compound  symmetry  case  theory  remark  result
regular Si–Si bond near the relaxed Si$_{0.75}$Ge$_{0.25}$(001)/SiO$_2$ interface  -  1.3 Å into the Si0.75Ge0.25 from interface 2, at a site bonded to 2 O + 2 Si, Fermi level at the VBM of Si0.75Ge0.25  HSE06 hybrid DFT  one site in one model; not checked against measurements  ΔE$_f$ for charge 0 relative to the neutral site as built 0.00 eV
SiI2 adsorbed on Si-terminated Mo3Si(110) precovered with 11.8 Si per nm²  -  1.35 nm² cell  rev-vdW-DF2  the surface itself rearranges; an adsorbed state may be short-lived  net Bader charge of the adsorbate -0.17 e; work function change upon adsorption, ΔΦ 0.14 eV; largest harmonic frequency of the adsorbed species 352 cm⁻¹
non-crystalline GeS$_2$  -  one Xe atom, single-cell bottleneck, center-to-nearest-atom distance 2.39 Å in the pristine glass, closest approach 3.21 Å between Xe and S  r²SCAN+rVV10  a learned potential made the glass; the top is approximate, as no saddle converged  site-to-site jump distance across the barrier 5.4 angstrom; Δr$_{max}$ of the glass atoms (initial to final state of the jump) 1.5 angstrom; energy barrier for that single jump from its higher-energy side at coarser settings 0.40 eV; ΔE‡ for that one hop from the deeper to the shallower site (coarser settings) 0.45 eV
a free-standing (010) film of 10 cation layers cut from θ (C2/m) Al2O3  -  indexed on a 11.8 × 2.9 × 5.6 Å cell, with 3 H2O taken up on each face per 64 Å² cell  one-shot HSE06 on r²SCAN+rVV10 orbitals and geometries  the same calculation in r2SCAN+rVV10 missed its lab check  surface energy γ (mean of both faces, relative to the crystal and free H2O at 0 K) 0.50 J m⁻²; average adsorption energy E$_{ads}$ per H$_2$O molecule, referenced to the clean slab (negative if favourable) -1.627 eV
crystalline InGaZnO$_4$ (R3m) at a substitutional Sc doping level of 1.4×10²¹/cm³ (Ga-site fraction 11.1%)  -  crystal with separate Ga and Zn layers, neutral dopants in a periodic supercell, undoped r2SCAN lattice parameters, without SOC  LAK on r²SCAN geometries  not checked against measurements  number of free charge carriers in the host bands per impurity atom 0.00
a-InGaZnO$_4$ at a low density of 5.24 g/cm³  -  O atom (bonded to 2 In and 1 Ga; 2.60 Å from the defect) at an O vacancy with one H 2.5 Å away (charge -1; as H on metal; the missing O was bonded to 1 In and 2 Zn; the metals nearest to the vacant site are Zn at 1.2 Å, In at 1.9 Å, Zn at 2.8 Å, Ga at 3.1 Å and Ga at 3.4 Å)  HSE06 on r²SCAN geometries  such values missed their lab check; a learned potential made the glass; metals trap two of the electrons, and in HSE06 such forms are almost never as stable as charge +1  electric quadrupole coupling constant C_Q of the O-17 nucleus 4.16 MHz
hafnon (HfSiO$_4$)  -  B–H defect pair (B$_\text{Si}$–H$_\text{i}$), charge +1, spin 1/2, about C1 symmetry, nucleus: H with 1 O at 0.98 Å and 1 Hf at 2.55 Å, part of the defect, 2.71 Å from the atom with the most spin  DD-PBE0 on HSE06 geometries  -  ¹H isotropic hyperfine coupling constant 0.22 MHz; ¹H anisotropic hyperfine constant b (A∥ = a + 2b) 3.25 MHz; integrated spin magnetization in the atom's Voronoi volume -0.001 electrons
V  Im$\bar{3}$m, #229  tensile loading in the [111] direction, uniaxial stress state  r2SCAN meta-GGA  -  length of the most stretched V–V bond at 6.9% tensile strain 2.761 angstrom; length of the most stretched V–V bond at 7.5% tensile strain 2.777 angstrom; length of the most stretched V–V bond at 10% tensile strain 2.841 angstrom; length of the most stretched V–V bond at 12.5% tensile strain 2.906 angstrom; length of the most stretched V–V bond at 15% tensile strain 2.970 angstrom; length of the most stretched V–V bond at 17.5% tensile strain 3.035 angstrom
gaseous AlMe2(NC4H8)  -  name: dimethyl(pyrrolidino)aluminium  G0W0@ωB97X-D3(BJ)//ωB97X-D3(BJ)  -  binding energy of occupied level 1, counted from the highest, with levels of like energy grouped 8.4 eV
extra Ag atom in porous organosilicate glass (SiCOH) with two methyl groups to three Si  -  ensemble mean over amorphous models, lowest-energy site in each  DD-PBE0 on r²SCAN geometries  not checked against measurements; the glass is a bond-switching model; this method may prefer other sites  E(2+/+) - E$_{VBM}$ 1.32 eV
monoclinic HfO$_2$  P2$_1$/c, #14  S–Sc defect pair (S$_\text{O}$–Sc$_\text{Hf}$), charge -1, on the O site with 3 Hf at 2.04 to 2.14 Å, atom: Sc with 6 O at 2.04 to 2.58 Å and 1 S at 2.35 Å, part of the defect  r2SCAN meta-GGA  -  ground-state q$_{Bader}$(Sc) 2.03 e
t-HfO$_2$:Sc (P42/nmc) with 12.5% Sc on the cation sublattice and 3.12% charge-compensating V_O on the O sublattice  -  epitaxially strained to the (111) plane of the polar phase at 0% biaxial strain, in its own lowest-energy orientation, single Hf$_{28}$Sc$_4$O$_{62}$ SQS  HSE06 on r²SCAN+rVV10 geometries  the same calculation in r2SCAN+rVV10 missed its lab check; the tetragonal cell is distorted, and is tetragonal only on average  ΔE vs. polar Pca21 film 12.6 meV per formula unit